{"formula": "In3AlGaN5", "sg": "Cm", "xc": "vdW-DF-C09", "E_mix (ref. In3Ga2N5 and In3Al2N5, both Cm) [meV/atom]": 0.785}